DFT results

Ta2S (Pbcm) | DFT-LDA | modulus of elasticity in shear: 82 GPa | E: 212 GPa
YAg2In (Fm-3m, No. 225), (110) surface plane | r2SCAN meta-GGA | E_surf: 1.1 J m⁻²
SrHgCd2 (Cmcm, No. 63), O interstitial | r2SCAN meta-GGA | E_bind (single O interstitial): 3.03 eV | volume occupied by a single inserted O atom: 13.8 Å³ | ΔM_tot of the cell on adding one O atom: 0.00 μB
PaGeAs (I4/mmm, No. 139), (001) surface plane | r2SCAN meta-GGA | workfunction: 4.7 eV